crystal; system; functional; remark; result
bare AlN(10-10); "surface Al atom (bonded to 3 N, and to F of the adsorbate; 0.8 Å below the adsorbate-free surface's top heavy atom; one of 3 alike) beside reacted F2 (split into 2 × F (on Al)), coverage 1.08 per nm²"; r²SCAN on r²SCAN+rVV10 geometries; other products may be lower; "atoms-in-molecules (AIM) charge on Al in the ground state 2.43 e; atoms-in-molecules (AIM) charge on Al with the core vacancy present and its charge counted 2.77 e; spread of initial-state Al 2p3/2 binding-energy shifts over like sites (maximum minus minimum) 0.20 eV"
pristine Al(111); "surface Al atom (bonded to 9 Al, and to O of the adsorbate; level with the adsorbate-free surface's top heavy atom) beside reacted W(CO)6 (split into C6O5W (on Al) and O (on Al)), at a coverage of 0.91/nm²"; r²SCAN on r²SCAN+rVV10 geometries; other products may be lower; "atoms-in-molecules (AIM) charge on Al in the ground state 0.70 e; atoms-in-molecules (AIM) charge on Al with the core vacancy present and its charge counted -0.54 e"